According to HSE06, the LuMn2Ge2(100) surface (#139) (3.8 Å slab) (remark: doubtful: it includes the strain energy of another functional's geometry) has a surface formation energy of 1.29 J m⁻².
According to r2SCAN+D3(BJ)-ATM+SOC, a neutral vacant La site (Va(La)) (site 2 of 2) in CaLa3Se4 (#65) (calculated in a cell of 32 atoms) has a mean density of states in a window of roughly ±0.4 eV centred on E_F of 0.467 states/eV per atom.
According to LDA, the gamma′-trinickel aluminide(311) surface (#221) (6.4 Å slab) (remark: doubtful: it includes the strain energy of another functional's geometry) has a surface formation energy of 2.76 J m⁻².
According to r2SCAN, a neutral Rh antisite on the Au site (Rh(Au)) (next to 5 Au and 5 Hf) in Hf2RhAu3 (#99) (24-atom supercell, referenced to the pure elements) (remark: doubtful) has a formation enthalpy of -0.69 eV.
At the r2SCAN+D3(BJ) level, a nanosheet of W2S3Te (#12) (3 layers thick) shows an electron effective mass m* of 0.54 m₀.
According to HSE06, Fr2ZnCdSbAs (#8) has a formation energy per atom of -0.41 eV per atom.
At the LDA level, the BeAg2SnS4(100) surface (#82) (14.1 Å slab) (remark: doubtful: it includes the strain energy of another functional's geometry) shows a surface formation energy of 0.91 J m⁻².
According to r2SCAN, the (010) surface of GaAl2P3 (Cmc21) (10.0 Å film) has a surface formation energy of 0.90 J m⁻².
According to HSE06, a (10-10) slab of LaScPd2Ga2 (~12 Å thick, outermost Ga replaced by Al) has a calculated electronic band gap of 0.00 eV.
According to r2SCAN, the TaAu5(010) surface (#38) (5.6 Å slab) (remark: doubtful: the cells may differ in a second way, such as a distortion that only some of them made, so their differences needn't come from the stated change) has a mean density of states in a window of roughly ±0.2 eV centred on E_F of 0.485 states/eV per atom.
According to r2SCAN+SOC, a neutral vacant Te site (Va(Te)) (next to 1 Ca and 5 La) in CaLa3Te4 (#65) (32-atom supercell, referenced to the pure elements) (remark: doubtful: it includes the strain energy of another functional's geometry) has a formation enthalpy of 4.40 eV.
At the r2SCAN level, the MgHN(110) surface (#40) (5.3 Å slab) shows a conduction band minimum below the vacuum level of 2.41 eV.
At the HSE06 level, the (101) surface of RhIn2 (I4/mcm) (6.4 Å film) shows a calculated electronic band gap of 0.00 eV.
According to SevenNet-0 (machine-learned potential), Sn3SiO8 (#143) (remark: doubtful: the cell and its end members may not have kept one structure) has a mixing enthalpy with respect to P6322 SiO2 and P6322 SnO2 of 3.894 meV/atom.
According to r2SCAN, the (001) surface of AgNO3 (P21212) (10.2 Å film) has a conduction band minimum below the vacuum level of 4.20 eV.
At the PBEsol level, a neutral P antisite on the As site (P(As)) (site 2 of 3) in GaAl5P3As3 (#6) (24-atom supercell, referenced to the pure elements) shows a formation enthalpy of -0.30 eV.